Computed values

Ge–O bond cleavage in Ge(OH)-OGeOH (a cluster model of GeO) by HF in aqueous solution, explicit solvation by 3 further H2O, 1 mol dm⁻³ etchant, by an associative mechanism by ωB97M-V/SMD//B3LYP-D4 (remark: this method missed its lab check; the change with temperature is unreliable; rough, as its top isn't a saddle) → largest free energy barrier at 80 °C measured from the reactants or any preceding minimum 37.2 kJ mol⁻¹, log10 k (Eyring, per bond, k in s⁻¹, 80 °C, 1 M etchant) 7.4
the aqueous cleavage of the Ge-O bond of GeH3-OH by HF with H3O⁺, 3 further explicit waters, etchant at 1 mol/L, its parts already together, associative path by ωB97M-V/SMD//B3LYP-D4 (remark: this method missed its lab check; the change with temperature is unreliable) → largest free energy barrier at 80 °C measured from the reactants or any preceding minimum 18.8 kJ mol⁻¹, log10 of the reaction rate per bond in 1/s from the Eyring equation at 80 °C with the preassociated etchant complex at 1 M 10.1